Within PET-MAD-S 1.6 (machine-learned potential), trigonal PbSiCSn in P3m1 is found to have a single-crystal elastic constant C44 of 14.59 GPa.
monoclinic Sr4V2Fe7O17 in C2 was studied in PBE+U, where its ΔH_f equals -2.23 eV atom⁻¹.
Within MACE-MPA-0 (machine-learned potential), AsGaY2N4 in Pm is found to have an average volume per atom of 16.0 A^3/atom.
Within DFT-PBE, rhombohedral La2Ag4SnGa in R-3m is found to have a ΔH_f of -0.35 eV atom⁻¹.